Computed values

According to PBEsol, the band of the bend of CH bonded to two C and Hf (mixed with the C-C stretch of CH bonded to two C and Hf; the highest in wavenumber of 5 such; 2 modes per cell) at the reacting site after the step N-H* + HfCp(NMe2)3 → N-Hf(C5H5)(NMe2)2* + HNMe2 on β-Si3N4(0001) with 6.0 NH2 and 6.0 NH per nm² (1.5 nm² cell) (remark: not checked against measurements; the product may have lower forms; rough, from few k-points) has a sum of the two in-plane components of the infrared intensity per cell of 5.4 km/mol. At the rev-vdW-DF2 level, magnesium cluster (n = 6) on a graphene support (unreacted adsorbed state) (remark: the same calculation in r2SCAN+rVV10 missed its lab check; a larger cell may hold a lower, longer shape; the flat form may be barely stable, or a saddle) shows an energy of the heaped or upright form less the flat-lying form of -0.18 eV. At the PBEsol on HSE06 geometries level, a complex of substitutional Ga and substitutional Al in diamond cubic silicon (charge -1, spin 1/2, about C3v symmetry, nucleus: Ga with 3 Si at 2.37 Å and 1 Al at 2.60 Å, part of the defect and with the most spin) (remark: the isotropic part lacks core polarization) shows a ⁶⁹Ga isotropic hyperfine coupling of 23.4 MHz and an anisotropic part (A∥ − a$_{iso}$)/2 of the ⁶⁹Ga hyperfine interaction of 69.1 MHz. According to r2SCAN + Landauer transport, the hcp Ru(0001) / 7.2 O atoms per nm² / CsCl-type RuAl(110) junction (listed from the bottom up, matched at 15:8 surface cells, strained by up to 2%, close-packed rows parallel) (remark: this method missed its lab check on sharp joins of pure metals; an idealized interface; a lower structure may exist) has a spin-up resistance-area product of 3.65 fΩ m² and a RA_↓ of 3.62 fΩ m². According to HSE06 on r2SCAN+rVV10 geometries, a (001) slab in vacuum with 6 cation layers cleaved from bulk θ-Al$_2$O$_3$ (space group C2/m) (indexed with a = 11.8 Å, b = 2.9 Å, c = 5.6 Å, clean slab biaxially strained by +2%) (remark: not checked against measurements) has an E$_{surf}$ (mean of both faces, relative to the equally strained crystal) of 1.64 J m⁻², an energy relative to the bulk α (corundum, R-3c) phase without strain of 367.3 meV per cation, an energy of the equally strained crystal that it was cut from relative to the bulk α (corundum, R-3c) phase without strain of 64.6 meV per cation and a magnitude of the vacuum-level step across the film of 0.00 eV. According to r2SCAN+rVV10, the band of the rock of CH3 bonded to Si (mixed with the antisymmetric Si-C stretch of CH3 bonded to Si; the 2nd highest in wavenumber of 3 such; 2 modes per cell) at the reacting site after the step O-H* + SiMe3(NMe2) → O-SiMe3* + HNMe2 on OH/H-terminated Ge(100)-(2×1) (one of each per dimer, all OH on the same side of the dimer row) (simulation cell of 1.3 nm²) (remark: not checked against measurements; this method's intensities are noisy on Si and Ge, and weak ones by twofold or more; the product may have lower forms) has an IR intensity per cell with the field normal to the surface of 3.7 km/mol. According to r2SCAN, an O atom (bonded to 2 In and 1 Ga; 2.83 Å from the defect) at an O vacancy holding one H (charge -1; as H on metal; the missing O was bonded to 3 In; nearest metals In at 2.1 Å, In at 2.2 Å, In at 2.3 Å, In at 2.6 Å and In at 3.6 Å) in amorphous In-Ga-Zn oxide (In:Ga:Zn = 10:1:1) (remark: not checked against measurements; a learned potential made the glass; it may ionize in a larger cell; metals trap two of the electrons, and in HSE06 such forms are almost never as stable as charge +1; without the cell's charged background, about 0.2 eV higher per unit of positive charge; with the core hole its sign may differ) has an initial-state O 1s binding energy relative to the average for oxygen in the defect-free film of 0.38 eV and an O 1s binding energy shift in the initial-state approximation, relative to the same atom without the defect of 0.23 eV. At the ωB97X-D3(BJ) level, the vapor-phase ligand metathesis of MoO2F2 with AlCl3 giving MoO2ClF and AlCl2F shows a R_Mo–F (reacting bond in reactant 1) of 1.84 angstrom, a MBO of the reacting Mo–F bond in reactant 1 of 0.82, a Hirshfeld charge q_Mo in reactant 1 of 1.10 e, a R_Al–Cl (reacting bond in reactant 2) of 2.07 angstrom, a Mayer bond order of the reacting Al-Cl bond in the second reactant of 1.27 and a net atomic charge of Al in the second reactant from Hirshfeld analysis of 0.54 e. At the HSE06-D3(BJ)//r2SCAN+rVV10 level, the reaction O-SiH3* + NH2 → O-SiH2* + NH3 (hydrogen abstraction by a radical; following O-H* + SiH3(NiPr2) → O-SiH3* + HNiPr2; the grafted Si is bonded to one O of the surface) on α-cristobalite SiO$_2$(101) slab with 4.9 single Si–OH groups per square nanometer of surface (simulation cell of area 1.63 nm²) shows a slab LUMO energy relative to vacuum after the reaction step (any gaseous product removed) of -2.92 eV. At the harmonic transition-state theory on RPBE//rev-vdW-DF2 level, the reaction NH3* → NH2* + H* on Rh(111) precovered with 1.3 (Cp) per nm² (1.57 nm² cell) shows a log₁₀ of the forward rate constant k$_f$ (s⁻¹) at 200 °C of 0.0, a log₁₀ of the forward rate constant k$_f$ (s⁻¹) at 300 °C of 2.2, a log₁₀ of the forward rate constant k$_f$ (s⁻¹) at 400 °C of 3.8, a log10 of the backward rate constant in site⁻¹ s⁻¹ at 300 °C and unit coverages of 4.3 and a log10 of the unblocked reaction probability per gas-surface encounter at 300 °C (no blocking by the layer) of -10.1. At the r2SCAN level, the F-43m SiGe host with thallium incorporated at 3.12% of the silicon lattice positions (7.3×10²⁰ cm⁻³) (neutral dopants arranged periodically in an ordered alloy, cell fixed to the undoped r2SCAN cell) (remark: not checked against measurements) shows a change in Fermi level penetration into the valence band caused by the spin–orbit interaction (undoped host, rigid-band model, matched hole concentration) of 0.055 eV. According to HSE06 ΔSCF on r2SCAN geometries, an O atom (neighbours Ga at 1.82 Å (which has 4 O), Zn at 1.95 Å (4 O), In at 2.23 Å (5 O)) in amorphous In-Ga-Zn oxide (In:Ga:Zn = 4:2:3) (defect-free, quenched sample 2) (remark: not checked against measurements; a learned potential made the glass) has an oxygen 1s core-level binding energy minus its mean value in the film without defects of -0.04 eV. According to r2SCAN+rVV10, a rearranged form of fluorinated monoclinic ZrO2(-111), with F, after adsorbing 0.8 HF per nm² (1.33 nm² cell) (remark: a rebuilt layer, which a real surface needn't reach) has a Bader charge state (average net charge) of newly added F attached to 2 Zr of -0.75 e and an average F-Zr distance for added F with 2 bonded Zr neighbors of 2.132 angstrom. At the scalar-relativistic ωB97M-V level, an isolated neutral H–Ag atom pair (lowest electronic state found, relative to the separated-atom limit) (remark: not checked against measurements) shows a potential energy of interaction with the atoms 0.25 Å apart of 616.0 eV, a potential energy of interaction with the atoms 0.3 Å apart of 420.4 eV, a potential energy of interaction with the atoms 0.35 Å apart of 292.7 eV, a potential energy of interaction with the atoms 0.4 Å apart of 206.2 eV, a potential energy of interaction with the atoms 0.45 Å apart of 146.8 eV and a potential energy of interaction with the atoms 0.5 Å apart of 105.6 eV. At the rev-vdW-DF2 level, P2 adsorbed on an aluminum-terminated γ-TiAl(110) slab shows a net charge of the adsorbed species by Bader analysis of -2.69 e, a work function change upon adsorption at one adsorbate per 1.37 nm² of 0.11 eV and a highest adsorbate normal-mode frequency (harmonic approximation) of 305 cm⁻¹. At the r2SCAN level, interfacial N in the Cu(111)/Ti-TiN(111) coincidence interface (Ti-terminated TiN) (solute coverage 1 atom per 0.66 nm², 4:3 coincidence cell, 30° rotation, TiN strained -2.4% and -2.4%) (remark: not checked against measurements; an idealized interface, with no sites tried inside the TiN; the conductor would break within itself first) shows a free-surface segregation energy (interstitial, bulk Cu reference, solute on the TiN fracture face, negative = binding) of -4.52 eV. According to DD-RSH-CAM, interstitial Na in alpha-gallium(III) oxide [R$\bar{3}$c] (remark: a lower state may be missing; this method missed its lab check) has a highest stable charge state of 1 e and a lowest value of q among the stable charge states of 0.00 e. At the r2SCAN+rVV10 level, the reaction C4H12NSi* + H2O → C4H13NOSi + H* at a full inhibitor layer of bis(dimethylamino)dimethylsilane (bound by SiMe2(NMe2)2 + H* → SiC4H12N* + C2H7N; 1.7 per nm²) on amorphous HfO$_2$ with 6.7 OH/nm² (supercell area of 1.19 nm²) (remark: one patch of a glass that a learned potential made; the saddle covers only part of the step) shows a Bader charge of the reacting Si atom at the transition state of 3.08 e and a Bader charge of the reacting H atom at the transition state of 0.60 e. According to ωB97M(2)//PBE0-D3(BJ), the gas-phase reaction [MgH2]2 → 2 MgH2 (remark: not checked against measurements) has a reaction enthalpy for dissociation at 298 K of 127.0 kJ/mol. At the r2SCAN+rVV10 level, a proton bound to O at the 180° domain wall on (100) in tetragonal PbTiO3 (film lattice parameters a and b pinned to SrTiO$_3$, defect charge +1, on site (0.5, 0, 0.5) of the non-polar prototype cell, one defect in every 65 Å² of wall plane) shows a shortest bond length of H at its most favorable position at the domain wall of 0.97 angstrom, a Bader partial charge of the hydrogen atom at its most favorable site at the domain wall of 0.56 e, a distance from H to its nearest bonded neighbor in the preferred domain of 0.97 angstrom and a q$_{Bader}$(H) in the preferred domain of 0.54 e. At the RPBE on r2SCAN+rVV10 geometries level, single Ga atom on suspended single-layer 1T-HfS$_2$ with one V_S in the top face (remark: the same calculation in r2SCAN+rVV10 missed its lab check) shows a maximum binding energy over all sites, relative to the free atom (positive = bound) of 1.83 eV, a transition-state energy for penetration relative to the free atom of 0.84 eV, a lowest-energy-site energy with respect to an adatom on the pristine monolayer of 0.00 eV and a transition-state energy for passing through the sheet, relative to an adatom on the pristine sheet of 2.66 eV. According to B2GP-PLYP-D3(BJ)//ωB97X-D3(BJ), the gas-phase ion-pair formation e⁻ + HfCp2(OMe)2 → HfCp(OMe)2⁺ + Cp⁻ + e⁻ (remark: not checked against measurements) has a 0 K thermochemical limit for the reaction of 7.55 eV. According to PBE0-D3(BJ), the gas-phase reaction Ta(NEt)(OEt)3 → Ta(NEt)(OEt)2 + OEt has a length of the Ta-O bond to the dissociating ligand before dissociation of 1.898 angstrom, a total Wiberg-Mayer bond index to the leaving ligand of 0.92, a relaxed force constant of the dissociating bond of 390 N/m, a net charge on the dissociating ligand in the undissociated reactant from Bader analysis of -0.62 e and a vertical bond dissociation energy, electronic energy only of 496 kJ/mol. At the CCSD(T)//ωB97X-D3(BJ) level, the electron-attachment-induced cleavage of vapor-phase CoCl$_2$(AsH$_3$) into neutral CoCl(AsH$_3$) and the atomic chlorine anion (remark: not checked against measurements) shows a 0 K thermochemical limit for the reaction of 0.03 eV.